Formula; Space group; Case; Method; Remark; Result
HfZrO4; P21; Y on Zr's site, an ordered alloy; DFT-HSE06; -; "nearest-neighbor Y-O distance (charge state +1) 2.14 Å; distance of the Y atom from the lattice site, charge +1 0.13 Å; nearest-neighbor Y-O distance (charge state -1) 2.16 Å; distance of the Y atom from the lattice site, charge -1 0.04 Å"
ZrSiO4; I41/amd; Y on Si's site; DFT-r2SCAN; this charge state isn't settled; "nearest-neighbor Y-O distance (charge state -1) 2.03 Å; distance of the Y atom from the lattice site, charge -1 0.65 Å"